First-principles data

the coincidence interface of Mo(110) with Si-terminated 3C-SiC(111), matched at 6:5 surface cells, rotated by 19.5°, SiC strained by 2.3% and 0.2%
functional: r2SCAN+rVV10
remark: not checked against measurements; an idealized interface; its electronic or magnetic state is unsure
Wcl inside Mo (interfacial Mo layer stays attached): 6.52 J/m2

coincidence interface of Mo(110) with TiN(001), commensurate 12:10 interface supercell, rotated 26.2°, TiN strained -1.9%/-4.1%
functional: r2SCAN+rVV10
remark: not checked against measurements; an idealized interface; the partner is strained, as a thick film wouldn't be
Wcl inside Mo (interfacial Mo layer stays attached): 5.65 J/m2

coincidence interface of Mo(110) with Al-terminated α-Al2O3(0001), commensurate 11:4 interface supercell, rotated 7.1°, Al2O3 strained 2.4%/-3.9%
functional: RPBE
remark: not checked against measurements; an idealized interface; the partner is strained, as a thick film wouldn't be; its electronic or magnetic state is unsure
Wcl inside Mo (interfacial Mo layer stays attached): 5.23 J/m2

coincidence interface of Mo(110) with two sheets of graphene, lattice-matched at 16:22 surface cells with a 6.2° twist, mismatch strain of -0.1% and -2.6% taken up by graphene
functional: RPBE+D4
remark: not checked against measurements; an idealized interface; a lower structure may exist; its dispersion energy is unsure
Wcl inside Mo (interfacial Mo layer stays attached): 7.05 J/m2

the coincidence interface of Mo(110) with N-terminated wurtzite AlN(000-1), matched at 6:5 surface cells, rotated by 19.5°, AlN strained by 1.4% and -0.6%
functional: r2SCAN
remark: not checked against measurements; an idealized interface
Wcl inside Mo (interfacial Mo layer stays attached): 5.54 J/m2

coincidence interface of Mo(110) with Ru(0001), 15:16 coincidence cell, rotation angle 24.7°, Ru strained by 3% and 0.9%
functional: RPBE
remark: not checked against measurements; an idealized interface
Wcl inside Mo (interfacial Mo layer stays attached): 5.24 J/m2